| Crystal | Space group | Theory | Remark | Result |
|---|---|---|---|---|
| CdIn4Sb4Se | Cm | r²SCAN+rVV10 | no self-trapped carrier was found | hole self-trapping energy 0.00 eV |
| orthorhombic zinc beryllium oxide Zn<sub>2</sub>BeO<sub>3</sub> | Imm2, orthorhombic | r²SCAN | no self-trapped carrier was found | hole self-trapping energy 0.00 eV |
| triclinic hafnium tin oxide Hf<sub>3</sub>SnO<sub>8</sub> | P1, triclinic | r²SCAN | - | hole self-trapping energy 0.61 eV; single-particle level of the hole polaron measured from the VBM 1.70 eV |
| orthorhombic Na<sub>4</sub>TiO<sub>4</sub> (sodium orthotitanate) | Cmcm, orthorhombic | r²SCAN | - | hole self-trapping energy 0.62 eV; single-particle level of the hole polaron measured from the VBM 1.58 eV |
| trigonal SrCu<sub>2</sub>SiS<sub>4</sub> | P3<sub>1</sub>21, trigonal | r²SCAN | no self-trapped carrier was found | hole self-trapping energy 0.00 eV |
| SrZnAsF | P4/nmm | r²SCAN | no self-trapped carrier was found | hole self-trapping energy 0.00 eV |
| cubic Ga<sub>4</sub>GeS<sub>4</sub> | Pa-3, cubic | r²SCAN | no self-trapped carrier was found | hole self-trapping energy 0.00 eV |
| monoclinic ordered CuGaTe<sub>0.5</sub>S<sub>1.5</sub> | C2, monoclinic | r²SCAN | no self-trapped carrier was found | hole self-trapping energy 0.00 eV |